DFT results

crystal	symmetry	system	theory	E_vac − E_CBM [eV]
(001) MgGa₂V₃O₈ surface	C2/m, no. 12	outermost layer Ga, subsurface 4 O, from the bulk band edges	HSE06	3.29